When a silicon vacancy near the interface between SiO₂ and Si(001) in model 3 (4.9 Å into the Si from interface 1, at a site bonded to 4 Si) is calculated with HSE06 (remark: one site in one model; a nearby site is lower; a lower state of another sort isn't counted; a broken-symmetry spin state; this method missed its lab check), the optical (vertical) transition level ε_opt(+1→0) above the valence band edge of Si is 0.29 eV, the energy gained by relaxing the defect in charge state 0 from the geometry of charge state +1 is 0.17 eV, the optical (vertical) transition level ε_opt(0→+1) above the valence band edge of Si is -0.02 eV, the energy gained by relaxing the defect in charge state +1 from the geometry of charge state 0 is 0.14 eV and the mass-weighted displacement ΔQ between charge states +1 and 0 is 2.0 amu^½ Å.